DFT results

formula	system	theory	remark	shortest bond from adsorbate Cl to surface Zn [Å]	shortest bond from adsorbate Al to surface O [Å]	largest change in Al-Cl bond length on adsorption [Å]
AlCl3 adsorbed on fluorinated wurtzite ZnO(10-10), with 11.9 F per nm²	coverage 0.75 per nm², intact	r2SCAN+rVV10	the surface is metastable, as it has a lower form; at best metastable, as a reacted form is lower in r2SCAN+rVV10; a bond of the surface opens	2.45	1.74	0.188